When La2Ti3O9 [C2/m] is calculated with DFT-HSE06, the calculated Eg (with SOC) is 3.55 eV.
When Ag-site Pd in Ag3SbS4 [Pmn21] is calculated with r²SCAN, against HSE06's band edges, the donor depth below Ec is 0.77 eV, the depth ΔE of the deepest defect level from the closer of Ec and Ev is 0.42 eV, the defect acceptor level above the valence band edge is 0.96 eV, the classical capture barrier height in the configuration coordinate diagram is 0.94 eV and the acceptor PL peak energy is 0.66 eV.
We ran G₀W₀@r²SCAN on cubic antiperovskite Ca3SbN (start: r²SCAN) and found that its minimum direct band gap Eg (G0W0 on r2SCAN) is 1.48 eV and its minimum direct gap minus fundamental gap from G0W0 on top of r2SCAN is 0.00 eV.
When Cu2B2SeS3 [C2] is calculated with DD-r²SCANH with spin-orbit coupling, the calculated VBM–CBM gap is 2.6 eV.